Calculated properties

crystal; symmetry; theory; average interband dielectric loss factor ε″ over the 800–2500 nm band
InIr₂Si₂; I4/mmm; r²SCAN; 31